Computed values

At the r2SCAN+rVV10//rev-vdW-DF2 level, the decomposition of surface-bound CH$_2$CH(O)CHCH to surface-bound CH$_2$CH(O)CHC and hydrogen adatom on Ir(111) (remark: not checked against measurements) shows a reaction energy with each species adsorbed separately of -0.44 eV.